Computed values

Si-terminated NbSi₂(101̄2) slab with W substituted at one Si site 4.1 Å below the surface / RPBE on rescaled rev-vdW-DF2 geometries (remark: the same calculation in rev-vdW-DF2 missed its lab check on pure metals) / substitution energy (W taken from solid W, Si returned to solid Si) 2.36 eV
the gas-phase reaction WO2Br2 → WO2Br + Br / RPBE//PBE0-D3(BJ) (remark: not checked against measurements) / reaction enthalpy at 298 K 361.1 kJ/mol
barium-doped tetragonal HfO₂ (space group P42/nmc) with Ba on 6.25% of its cation sites and compensating vacancies on 3.12% of its O sites, stress-free, Hf₃₀Ba₂O₆₂ SQS supercell, one configuration / HSE06 on r2SCAN+rVV10 geometries (remark: the same calculation in r2SCAN+rVV10 missed its lab check; the tetragonal cell is distorted, and is tetragonal only on average) / energy relative to the polar Pca21 phase -6.7 meV per formula unit
gas-phase reaction SiCl3N(CH3)2 → SiCl3NCH3 + CH3 / PBE0-D3(BJ) / reaction enthalpy at 298 K 355.2 kJ/mol / reaction entropy at 298 K and 1 bar 184 J/(mol K)